First-principles data

| Crystal | Method | Remark | log10(k_f/s⁻¹) at 200 °C | log10(k_f/s⁻¹) at 300 °C | log10(k_f/s⁻¹) at 400 °C | Base-10 logarithm of the per-site reverse rate constant in s⁻¹ at 300 °C and unit coverages | log10 γ at 300 °C, γ = reaction probability per gas-surface collision |
|---|---|---|---|---|---|---|---|
| reaction Zr(CH3O)(MeCp)2(CH3)* → Zr(cyclo[C(CH3)CHCCHCH])(CH3O)(MeCp)(CH3)* + H* on Al-terminated D023-ZrAl3(110) | harmonic transition-state theory on optB88-vdW//rev-vdW-DF2 | the same calculation in rev-vdW-DF2 missed its lab check on barriers | 4.3 | 5.8 | 6.9 | 1.3 | -1.9 |